1. YNiCu [Pmma], +2% biaxial strain in the (100) plane: r²SCAN maximum distance from Y to its first-shell neighbors 3.216 Å, strain perpendicular to the (100) plane -2.416 %
2. YHfNO2 [I212121], at 5 GPa: HSE maximum distance from Y to its first-shell neighbors 2.350 Å, ΔV/V -2.414 %
3. orthorhombic Pt2Mg4YSr [No. 38], uniaxial [100] strain of -1%: r²SCAN maximum distance from Y to its first-shell neighbors 3.496 Å, strain averaged over the two transverse directions 0.297 %
4. Sr2YBiO2Te3 [Cm], +2.4% biaxial strain in the (001) plane: HSE maximum distance from Y to its first-shell neighbors 2.035 Å, strain perpendicular to the (001) plane -1.141 %
5. orthorhombic AgYSrSe3 [No. 63], biaxially strained by +1% in the (100) plane: r²SCAN maximum distance from Y to its first-shell neighbors 2.975 Å, strain perpendicular to the (100) plane -0.541 %
6. orthorhombic GaY3O6 [No. 36], external pressure of 2.5 GPa: r²SCAN maximum distance from Y to its first-shell neighbors 2.545 Å, ΔV/V -1.589 %
7. monoclinic Co2Y2Mg3 [No. 12], biaxially strained by +4.5% in the (010) plane: r²SCAN maximum distance from Y to its first-shell neighbors 3.902 Å, strain perpendicular to the (010) plane -5.297 %
8. X2-yttrium orthosilicate, biaxially strained by -2% in the (001) plane: r²SCAN maximum distance from Y to its first-shell neighbors 2.614 Å, strain perpendicular to the (001) plane 0.995 %